formula, symmetry, case, method, remark, result
monoclinic Na2AgBi3ZrS8, C2/m, -, HSE, -, mean nearest-neighbour (NN) distance of silver for a coordination number of 6 2.862 Å; mean nearest-neighbour (NN) distance of sodium for a coordination number of 6 2.885 Å
hexagonal TiPo, P6_3/mmc, "zirconium on the titanium site (Zr_Ti), on 1 of 18 sublattice sites", GGA-PBEsol, -, density of states N(E) averaged over approximately EF ± 0.4 eV 0.897 states/eV per atom
Sc3AsTe3, P21/m, "(010) surface, 9.9 Å film", MS-PBEl, -, electron affinity 4.78 eV
monoclinic Ag4Cu5, Cm, "cobalt on the copper site (Co_Cu) (site 2 of 5), on 1 of 20 sublattice sites", r²SCAN+rVV10, -, density of states N(E) averaged over approximately EF ± 0.4 eV 0.294 states/eV per atom; spin polarization P close to the Fermi level -3.97 %; total spin moment ms of the cell 1.993 μ_B; largest single-site spin moment (m_max) 1.954 μ_B
orthorhombic La2GaAl5, Amm2, "lead on the gallium site (Pb_Ga), on 1 of 4 sublattice sites", GGA-PBEsol, doubtful, substitutional energy 0.63 eV
Bi2O2BrI, P4mm, -, rVV10, -, elastic constant C13 21.78 GPa; elastic constant C33 32.57 GPa; elastic constant C44 14.83 GPa; Poisson's ratio from the Hill-averaged bulk and shear moduli 0.265
tetragonal NiIn2Te4, I-4, "antimony on the tellurium site (Sb_Te), on 1 of 20 sublattice sites", r²SCAN, -, density of states N(E) averaged over approximately EF ± 0.4 eV 0.703 states/eV per atom
tetragonal NbNi2Al5, I4/mmm, -, PBEsol+DMFT, -, largest lasting magnetic moment of any d shell in the paramagnetic regime 0.077 μ_B; largest unscreened (instantaneous) d-shell local moment 1.692 μ_B; quasiparticle mass renormalisation 1.085
cubic ZrV3N4, Pm-3m, -, RPA@PBEsol, doubtful: it includes the strain energy of another functional's geometry, formation energy -1.12 eV per atom
monoclinic In5P3AsSb, Cm, "neutral phosphorus monovacancy (V_P) (site 3 of 3), cell size N_atoms = 30", HSE, -, calculated largest energy gap near the Fermi level 0.281 eV; calculated energy of the lowest unoccupied state relative to the highest occupied state 0.000 eV
CuHg2GaTe4, I-42m, "Pb substituting for Cu, 1 in 4", r²SCAN, doubtful, substitutional energy 0.98 eV
hexagonal SrPdAg4, P-6m2, -, r²SCAN, -, density of states N(E) averaged over approximately EF ± 0.4 eV 0.287 states/eV per atom
tetragonal Mg2AgGaS4 (1 0 0) surface, I-42m, film thickness 8.5 Å, r²SCAN, -, IP 6.48 eV
cubic FeCo3N4, P-43m, -, r²SCAN, -, mean atomic volume 9.4 Å³/atom
triclinic Ba2Pd4SbS7, P1, well-separated dopants, HISS, doubtful, total spin moment ms of the cell 0.000 μ_B
triclinic W4MoGe5Si5, P1, "aluminum on the germanium site (Al_Ge) (next to 2 Ge, 3 Si and 5 W), on 1 of 10 sublattice sites", HSEsol, -, density of states N(E) averaged over approximately EF ± 0.4 eV 0.162 states/eV per atom
tetragonal MoRh3Zn2 (1 1 0) surface, P4/mmm, film thickness 4.0 Å, PET-OMAD-S (machine-learned potential), -, γ_surf 2.22 J/m^2
hexagonal BaAuGe, P6_3/mmc, "neutral germanium self-interstitial (Ge_i), 24-atom simulation cell, with respect to the elemental phases", MACE-MPA-0 (machine-learned potential), -, E_f 0.66 eV
monoclinic zirconium(IV) iodide (ZrI4), C2/c, "neutral zirconium monovacancy (V_Zr), supercell of 40 atoms, under zirconium-rich conditions", HSE06+D3(BJ), doubtful: it includes the strain energy of another functional's geometry, E_f 6.27 eV
Ba2Cu6P3, P-62m, "La substituting for Ba, 1 in 6", r²SCAN, -, substitutional energy -0.16 eV
orthorhombic Sc5PS4 (0 1 0) surface, Immm, film thickness 10.3 Å, GGA-PBEsol, -, density of states N(E) averaged over approximately EF ± 0.2 eV 0.604 states/eV per atom
monoclinic Ba3Hf3AsP5, Cm, -, r²SCAN+rVV10, -, mean atomic volume 24.6 Å³/atom
rhombohedral Ga6AsSb5, R3, "lead on the gallium site (Pb_Ga) (site 4 of 4), on 1 of 12 sublattice sites", GGA-PBEsol, -, substitutional energy 1.21 eV
cubic K2LiCrF6, Fm-3m, "titanium on the chromium site (Ti_Cr), on 1 of 4 sublattice sites", OFR2, doubtful: it includes the strain energy of another functional's geometry, substitutional energy -1.91 eV